Relaxed structures from a DFT study of As on O's site at the perfect basal screw dislocation in ZnO (P63mc)

They can include metastable forms and reference structures, such as a clean host or a free molecule. Learned potentials proposed many of the starting structures, and made any amorphous part.

The defect in the dipole's cell (AsO287Zn288, charge +1), relaxed in r2SCAN:
576
Lattice="16.8602 -15.5683 1.6174 16.7856 15.5684 -1.618 0 0 12.941" pbc="T T T"
Zn 10.486 8.125 -0.676
O 23.589 7.444 -0.639
Zn 23.597 5.473 -0.528
O 12.344 7.494 -0.479
Zn 21.731 8.1 -0.464
O 21.731 10.075 -0.459
Zn 12.333 10.761 -0.5
O 21.731 4.878 -0.359
Zn 12.359 5.518 -0.404
O 17.974 7.482 -0.382
Zn 16.106 8.106 -0.385
O 16.109 10.082 -0.395
Zn 17.979 10.699 -0.379
O 16.108 4.89 -0.304
Zn 17.974 5.508 -0.295
O 17.968 12.675 -0.302
Zn 16.103 13.294 -0.303
O 12.337 2.287 -0.187
Zn 21.7 2.905 -0.197
O 17.957 2.289 -0.13
Zn 16.091 2.918 -0.127
O 16.127 -0.302 0.128
Zn 17.99 0.32 0.113
O 21.808 -0.281 0.174
Zn 12.378 0.328 0.198
O 3.941 2.288 0.21
Zn 30.133 2.915 0.231
Zn 16.119 -2.275 0.298
Zn 23.702 0.317 0.287
O 12.38 -2.908 0.391
Zn 21.744 -2.261 0.371
O 10.536 -0.296 0.418
Zn 7.72 2.875 0.455
Zn 23.606 -4.875 0.623
O 23.608 -2.891 0.554
Zn 10.528 -2.258 0.595
As 26.451 1.513 0.587
O 7.718 4.854 0.578
O 10.523 -5.51 0.704
Zn 26.396 5.441 0.702
O 27.345 -5.457 0.893
O 9.547 7.474 0.937
Zn 6.804 -4.853 0.984
O 6.797 -2.877 1.019
Zn 27.295 -2.119 0.955
Zn 9.551 5.492 0.992
Zn 24.53 8.095 0.971
O 24.554 4.786 1.094
O 20.783 7.482 1.149
Zn 13.294 8.122 1.128
O 13.29 10.104 1.093
O 29.135 -2.806 1.215
Zn 4.935 -2.269 1.229
O 9.491 2.255 1.249
O 13.303 4.888 1.21
O 15.158 7.492 1.23
Zn 18.914 8.103 1.235
O 18.92 10.078 1.234
Zn 15.167 10.697 1.222
Zn 20.788 10.699 1.158
O 27.361 -0.007 1.323
Zn 6.788 0.361 1.289
O 18.914 4.886 1.324
Zn 15.166 5.515 1.311
Zn 20.776 5.511 1.25
O 15.156 12.674 1.308
Zn 18.916 13.293 1.315
O 4.947 -0.296 1.434
O 20.759 2.287 1.426
Zn 13.284 2.92 1.43
Zn 24.357 2.852 1.354
O 32.961 -0.302 1.479
Zn 1.189 0.319 1.493
Zn 29.312 0.396 1.47
O 15.147 2.291 1.486
Zn 18.889 2.914 1.485
O 18.939 -0.302 1.73
Zn 15.181 0.321 1.74
O 15.202 -13.29 1.771
Zn 18.944 -12.655 1.761
O 13.323 -0.305 1.818
Zn 20.801 0.326 1.757
Zn 4.886 2.918 1.828
O 18.944 -10.682 1.926
Zn 15.21 -10.064 1.942
O 15.182 -2.9 1.915
Zn 18.927 -2.277 1.906
O 29.238 2.337 1.916
Zn 20.811 -10.06 2
O 15.191 -8.094 2.014
Zn 18.935 -7.469 2.005
O 18.934 -5.493 1.994
Zn 15.187 -4.872 2.011
O 20.797 -2.902 1.977
Zn 13.315 -2.275 2.007
O 24.562 -0.34 2.049
Zn 9.55 0.344 2.024
O 6.718 2.261 2.047
O 13.336 -10.691 2.054
O 20.803 -8.086 2.089
Zn 13.326 -7.473 2.113
O 13.323 -5.503 2.118
Zn 20.801 -4.881 2.062
O 24.561 -5.479 2.244
O 9.575 -2.889 2.215
Zn 24.522 -2.302 2.196
Zn 6.763 5.477 2.198
O 9.589 -8.154 2.316
Zn 24.554 -7.467 2.277
Zn 9.591 -4.859 2.318
Zn 27.403 2.966 2.333
O 27.347 4.893 2.353
Zn 26.411 -4.83 2.514
O 7.74 -5.502 2.6
O 26.406 -2.831 2.56
Zn 7.747 -2.24 2.642
O 10.509 4.87 2.609
O 23.586 7.457 2.585
Zn 10.487 8.097 2.553
Zn 23.584 5.494 2.7
O 12.354 7.49 2.746
Zn 12.364 10.675 2.737
O 3.996 -2.894 2.842
Zn 30.153 -2.273 2.839
Zn 12.362 5.512 2.826
Zn 16.105 8.101 2.847
Zn 21.724 8.103 2.767
O 16.11 10.076 2.833
O 21.729 10.077 2.774
O 7.794 -0.268 2.867
Zn 10.486 2.908 2.863
O 16.105 4.886 2.926
O 21.718 4.89 2.873
Zn 17.97 5.51 2.938
O 17.975 7.483 2.851
Zn 17.981 10.694 2.853
O 17.981 12.668 2.93
Zn 16.113 13.281 2.928
Zn 26.195 0.305 3.048
O 23.455 2.238 2.96
O 12.338 2.286 3.045
O 2.14 -0.303 3.103
O 30.195 -0.304 3.054
Zn 4.003 0.336 3.057
Zn 32.063 0.313 3.122
O 17.952 2.288 3.102
Zn 16.084 2.914 3.104
Zn 21.62 2.93 3.077
Zn 17.983 0.318 3.339
O 18.008 -13.284 3.378
Zn 16.148 -12.66 3.385
O 16.119 -0.303 3.359
O 21.677 -0.331 3.413
Zn 12.376 0.326 3.429
O 3.945 2.286 3.443
Zn 18.008 -10.062 3.542
O 17.985 -2.899 3.519
Zn 16.115 -2.275 3.531
Zn 30.191 2.927 3.534
O 16.137 -10.69 3.563
O 21.754 -10.677 3.616
O 17.996 -8.089 3.622
Zn 16.129 -7.466 3.631
O 16.124 -5.494 3.629
Zn 17.992 -4.874 3.609
O 12.38 -2.91 3.625
Zn 21.71 -2.306 3.611
Zn 23.489 0.316 3.557
Zn 12.434 -10.061 3.688
O 12.39 -8.095 3.735
Zn 21.746 -7.482 3.706
O 21.739 -5.501 3.684
Zn 12.385 -4.881 3.735
O 10.534 -0.297 3.652
Zn 7.722 2.869 3.689
O 23.578 -2.909 3.818
Zn 10.528 -2.26 3.83
O 7.718 4.849 3.812
O 23.61 -8.108 3.888
Zn 10.524 -7.486 3.934
O 10.523 -5.511 3.936
Zn 23.599 -4.89 3.866
O 26.309 2.235 3.853
Zn 26.368 5.504 3.971
O 27.353 -5.486 4.12
Zn 6.802 -4.851 4.216
Zn 27.376 -2.315 4.214
Zn 9.553 5.479 4.229
O 9.55 7.461 4.174
Zn 24.513 8.107 4.209
O 6.798 -2.875 4.252
O 24.533 4.855 4.318
O 13.312 10.059 4.344
O 27.41 -0.353 4.401
O 13.301 4.886 4.445
O 20.782 7.488 4.385
Zn 13.302 8.084 4.37
Zn 20.787 10.7 4.393
O 29.229 -2.918 4.453
Zn 4.935 -2.269 4.463
Zn 6.79 0.359 4.526
O 9.495 2.255 4.484
Zn 24.517 2.888 4.495
Zn 15.169 5.503 4.546
Zn 20.769 5.521 4.491
O 15.171 7.478 4.466
Zn 18.911 8.104 4.471
O 18.919 10.078 4.471
Zn 15.178 10.683 4.459
O 15.184 12.655 4.547
O 18.907 4.89 4.559
Zn 18.918 13.289 4.551
O 4.949 -0.296 4.668
O 33.004 -0.317 4.722
Zn 1.22 0.318 4.732
Zn 29.232 0.311 4.672
O 15.145 2.291 4.721
O 20.714 2.277 4.688
Zn 13.28 2.916 4.664
Zn 18.856 2.92 4.732
O 15.239 -13.291 5.022
Zn 18.948 -12.654 4.992
O 18.894 -0.313 4.974
Zn 15.174 0.321 4.971
Zn 20.742 0.321 5.017
O 15.18 -2.901 5.148
Zn 18.905 -2.286 5.145
O 13.316 -0.304 5.051
O 24.624 -0.29 5.148
O 29.167 2.267 5.105
Zn 4.89 2.915 5.061
O 18.944 -10.682 5.16
Zn 15.224 -10.055 5.187
Zn 20.812 -10.062 5.234
Zn 18.933 -7.472 5.24
O 18.925 -5.497 5.23
Zn 15.187 -4.873 5.246
O 20.771 -2.913 5.227
Zn 13.314 -2.273 5.24
O 13.353 -10.68 5.317
O 15.194 -8.087 5.253
O 20.802 -8.088 5.325
Zn 20.793 -4.89 5.303
Zn 9.552 0.343 5.26
O 6.722 2.26 5.284
Zn 13.327 -7.47 5.358
O 13.322 -5.5 5.357
Zn 24.553 -2.282 5.406
Zn 27.333 2.889 5.44
Zn 6.764 5.465 5.437
Zn 24.548 -7.5 5.51
O 24.546 -5.52 5.477
O 9.576 -2.888 5.451
O 9.582 -8.1 5.561
Zn 9.59 -4.862 5.551
O 27.329 4.846 5.574
O 7.734 -5.489 5.836
Zn 26.401 -4.912 5.753
O 26.379 -2.933 5.798
O 23.579 7.466 5.825
Zn 10.494 8.075 5.794
Zn 7.747 -2.242 5.878
O 10.507 4.868 5.85
Zn 23.575 5.496 5.931
Zn 26.372 0.309 5.96
O 12.361 7.474 5.992
Zn 21.718 8.109 6.006
O 21.725 10.083 6.013
Zn 12.374 10.654 5.97
O 4 -2.894 6.078
Zn 30.182 -2.294 6.07
O 7.795 -0.269 6.105
O 23.515 2.251 6.096
Zn 10.486 2.905 6.103
O 21.713 4.887 6.106
Zn 12.365 5.497 6.068
O 17.978 7.483 6.09
Zn 16.107 8.094 6.086
O 16.114 10.069 6.076
Zn 17.983 10.693 6.091
O 30.221 -0.325 6.246
O 16.102 4.885 6.167
Zn 17.967 5.511 6.179
O 17.987 12.667 6.169
Zn 16.119 13.281 6.166
O 2.154 -0.308 6.346
Zn 4.013 0.335 6.297
Zn 32.072 0.311 6.339
O 12.34 2.289 6.285
O 17.934 2.287 6.348
Zn 16.069 2.915 6.346
Zn 21.674 2.92 6.282
O 18.03 -13.286 6.618
Zn 16.178 -12.654 6.633
O 16.095 -0.306 6.599
O 21.727 -0.317 6.618
Zn 17.952 0.319 6.582
Zn 12.38 0.327 6.669
Zn 23.561 0.334 6.698
O 3.958 2.285 6.681
Zn 30.147 2.898 6.705
O 16.15 -10.687 6.804
Zn 18.018 -10.058 6.781
Zn 17.988 -4.878 6.848
O 17.971 -2.905 6.763
Zn 16.105 -2.277 6.769
Zn 21.716 -2.296 6.835
O 21.753 -10.681 6.851
Zn 12.4 -10.066 6.929
O 17.998 -8.087 6.861
Zn 16.13 -7.466 6.872
Zn 21.75 -7.484 6.941
O 16.12 -5.495 6.868
O 21.742 -5.505 6.919
O 12.383 -2.902 6.863
O 10.537 -0.295 6.889
Zn 7.721 2.871 6.93
O 12.381 -8.098 6.975
Zn 12.388 -4.872 6.973
O 23.585 -2.897 7.016
O 26.301 2.15 7.018
O 23.608 -8.122 7.129
Zn 23.601 -4.881 7.086
Zn 10.528 -2.258 7.065
O 7.718 4.852 7.055
Zn 10.524 -7.462 7.18
O 10.525 -5.493 7.176
Zn 26.369 5.491 7.182
O 27.363 -5.511 7.367
Zn 27.385 -2.365 7.398
O 27.473 -0.398 7.421
O 9.552 7.467 7.422
Zn 24.515 8.109 7.442
Zn 6.799 -4.846 7.455
O 6.796 -2.871 7.49
O 24.534 4.839 7.544
Zn 9.554 5.483 7.471
O 20.779 7.486 7.623
Zn 13.303 8.085 7.613
O 13.31 10.062 7.594
Zn 20.783 10.702 7.632
O 29.241 -2.94 7.681
Zn 4.932 -2.269 7.702
O 9.494 2.256 7.722
Zn 24.519 2.869 7.674
O 13.303 4.888 7.691
Zn 20.768 5.517 7.723
O 15.172 7.479 7.707
Zn 18.909 8.105 7.711
O 18.916 10.078 7.712
Zn 15.179 10.682 7.696
Zn 6.79 0.358 7.764
O 18.907 4.888 7.796
Zn 15.171 5.503 7.79
O 15.183 12.656 7.783
Zn 18.912 13.292 7.794
O 4.949 -0.296 7.912
Zn 29.269 0.28 7.864
O 20.732 2.28 7.892
Zn 13.281 2.918 7.909
O 33.004 -0.316 7.953
Zn 1.22 0.317 7.965
O 15.145 2.292 7.97
Zn 18.87 2.917 7.959
O 15.217 -13.29 8.238
Zn 18.967 -12.65 8.231
O 18.891 -0.315 8.195
Zn 15.179 0.323 8.224
Zn 20.738 0.321 8.206
O 13.32 -0.301 8.294
O 24.59 -0.303 8.325
O 29.17 2.238 8.306
Zn 4.891 2.919 8.305
O 18.952 -10.679 8.398
Zn 15.209 -10.064 8.418
O 15.18 -2.899 8.393
O 20.775 -2.917 8.447
Zn 18.91 -2.287 8.376
O 13.344 -10.707 8.538
Zn 20.819 -10.06 8.472
O 15.19 -8.093 8.489
Zn 18.936 -7.47 8.478
O 18.925 -5.496 8.467
Zn 15.188 -4.871 8.486
Zn 20.795 -4.892 8.535
Zn 13.314 -2.27 8.48
Zn 9.553 0.344 8.497
O 6.721 2.26 8.523
O 20.805 -8.086 8.562
Zn 13.326 -7.469 8.591
O 13.323 -5.499 8.593
Zn 24.541 -2.297 8.622
Zn 27.34 2.879 8.576
Zn 24.55 -7.5 8.742
O 24.548 -5.519 8.697
O 9.576 -2.882 8.688
Zn 6.766 5.482 8.677
O 9.582 -8.111 8.794
Zn 9.588 -4.853 8.791
O 27.33 4.824 8.787
Zn 26.391 0.274 8.862
Zn 26.4 -4.905 8.98
O 26.378 -2.921 9.008
Zn 10.487 8.111 9.038
O 7.735 -5.487 9.072
Zn 7.745 -2.24 9.116
O 10.509 4.872 9.089
Zn 23.574 5.496 9.148
O 23.58 7.465 9.057
O 12.351 7.494 9.235
Zn 21.72 8.107 9.241
O 21.726 10.081 9.248
Zn 12.368 10.68 9.206
O 3.994 -2.891 9.318
Zn 30.18 -2.301 9.297
O 7.796 -0.268 9.342
O 23.51 2.259 9.298
Zn 10.485 2.91 9.341
O 21.714 4.887 9.339
Zn 12.361 5.516 9.308
O 17.976 7.482 9.329
Zn 16.107 8.101 9.327
O 16.107 10.077 9.322
Zn 17.978 10.697 9.331
O 16.11 4.886 9.408
Zn 17.976 5.508 9.42
O 17.969 12.672 9.409
Zn 16.101 13.285 9.41
O 30.217 -0.331 9.472
Zn 4.001 0.337 9.536
O 12.337 2.288 9.524
Zn 21.661 2.921 9.501
O 2.139 -0.304 9.592
Zn 32.07 0.309 9.566
O 17.958 2.285 9.585
Zn 16.091 2.913 9.585
O 18.033 -13.286 9.843
Zn 16.181 -12.653 9.839
O 16.125 -0.301 9.84
O 21.658 -0.334 9.821
Zn 17.993 0.315 9.832
Zn 23.471 0.331 9.832
Zn 12.378 0.329 9.908
O 3.946 2.288 9.918
Zn 30.197 2.916 9.864
O 16.15 -10.686 10.031
Zn 18.017 -10.057 10.016
O 17.987 -2.897 10.005
Zn 16.117 -2.274 10.008
O 21.758 -10.675 10.091
Zn 12.397 -10.069 10.145
O 17.999 -8.085 10.098
Zn 16.131 -7.466 10.104
O 16.126 -5.494 10.104
Zn 17.994 -4.872 10.086
O 12.381 -2.904 10.1
Zn 21.716 -2.304 10.059
O 10.536 -0.295 10.127
O 12.379 -8.103 10.205
Zn 21.747 -7.483 10.181
O 21.736 -5.504 10.158
Zn 12.386 -4.874 10.209
O 23.579 -2.929 10.225
O 26.283 2.19 10.182
Zn 7.72 2.876 10.166
Zn 23.601 -4.903 10.313
Zn 10.528 -2.257 10.303
O 7.72 4.855 10.289
O 23.613 -8.101 10.373
Zn 10.521 -7.468 10.412
O 10.523 -5.499 10.411
Zn 26.375 5.474 10.399
O 27.446 -0.371 10.462
O 27.349 -5.467 10.616
Zn 27.373 -2.335 10.604
Zn 6.801 -4.851 10.693
O 6.796 -2.875 10.727
Zn 9.552 5.495 10.704
O 9.548 7.477 10.654
Zn 24.517 8.091 10.68
O 24.53 4.862 10.774
O 13.289 10.101 10.843
O 29.224 -2.908 10.915
Zn 4.934 -2.269 10.937
Zn 24.478 2.911 10.878
O 13.303 4.89 10.923
O 15.158 7.49 10.941
O 20.785 7.483 10.86
Zn 13.294 8.119 10.854
Zn 18.916 8.105 10.946
O 18.919 10.079 10.945
Zn 15.164 10.701 10.935
Zn 20.787 10.7 10.868
Zn 6.787 0.36 10.998
O 9.491 2.256 10.958
O 18.922 4.881 11.034
Zn 15.167 5.513 11.021
Zn 20.784 5.513 10.966
O 15.14 12.681 11.025
Zn 18.913 13.294 11.026
O 4.947 -0.296 11.146
Zn 29.233 0.299 11.061
O 20.769 2.271 11.136
Zn 13.285 2.922 11.141
O 32.965 -0.311 11.206
Zn 1.191 0.317 11.208
O 15.148 2.293 11.2
Zn 18.902 2.907 11.197
O 18.949 -0.301 11.449
O 15.251 -13.294 11.451
Zn 18.949 -12.656 11.472
O 24.365 -0.366 11.463
O 13.325 -0.303 11.527
Zn 15.183 0.324 11.453
Zn 20.822 0.309 11.491
Zn 26.075 0.488 11.46
O 29.304 2.249 11.48
Zn 4.887 2.921 11.538
O 18.947 -10.683 11.634
Zn 15.217 -10.061 11.648
O 15.182 -2.9 11.625
Zn 18.928 -2.276 11.617
Zn 20.813 -10.061 11.708
O 15.191 -8.092 11.722
Zn 18.937 -7.464 11.714
O 18.936 -5.488 11.704
Zn 15.188 -4.873 11.719
O 20.801 -2.891 11.702
Zn 13.317 -2.272 11.715
Zn 9.55 0.345 11.732
Zn 27.495 2.867 11.721
O 13.347 -10.696 11.753
O 20.803 -8.087 11.8
Zn 13.325 -7.475 11.822
O 13.323 -5.504 11.826
Zn 20.803 -4.872 11.777
Zn 24.513 -2.312 11.84
O 6.717 2.26 11.756
O 24.568 -5.471 11.943
O 9.574 -2.889 11.923
Zn 6.765 5.489 11.908
O 9.586 -8.127 12.025
Zn 24.558 -7.462 11.984
Zn 9.587 -4.861 12.027
O 27.333 4.792 12.003
Zn 26.411 -4.809 12.23
O 7.736 -5.502 12.308
O 26.398 -2.789 12.273
Zn 7.746 -2.24 12.35
O 10.508 4.871 12.319
Zn 30.139 -2.266 12.543
O 3.993 -2.893 12.551
O 7.795 -0.269 12.575
O 23.578 2.287 12.569
Zn 10.486 2.91 12.573
O 30.109 -0.286 12.738
O 2.135 -0.303 12.82
Zn 3.998 0.337 12.767
Zn 32.007 0.313 12.808
O 18.008 -13.286 13.086
Zn 16.147 -12.664 13.093
Zn 18.009 -10.061 13.249
O 17.989 -2.895 13.233
O 16.14 -10.693 13.267
O 21.758 -10.674 13.325
O 17.997 -8.088 13.329
Zn 16.13 -7.466 13.339
O 16.127 -5.493 13.337
Zn 17.994 -4.87 13.319
Zn 12.409 -10.073 13.373
O 12.38 -8.11 13.438
Zn 21.75 -7.478 13.413
O 21.751 -5.498 13.39
Zn 12.384 -4.878 13.441
O 23.616 -8.095 13.6
Zn 10.52 -7.48 13.646
